With r²SCAN+D3(BJ), we obtain for NbP6O12 (space group R-3) (+2.4% biaxial strain in the (0001) plane, other dimensions held) a calculated energy gap of 0.00 eV.

With DFT-HSE06, we obtain for tetragonal Sr2Pd4ZnGe3 (space group P-4m2) an enthalpy of formation of -0.77 eV atom⁻¹.

With DFT-r2SCAN, we obtain for monoclinic Al3GaBP5 (space group Cm) (uniaxial [001] strain of -1%) a harmonic mean of the directional hole effective masses of 0.307 m0, a strain energy per atom of 0.702 meV per atom and a uniaxial stress (+ tensile, − compressive) of -1.196 GPa.

With PET-OMat-S (machine-learned potential), we obtain for Ga4AlInN6 (space group Cmmm) an average volume per atom of 10.2 A^3/atom.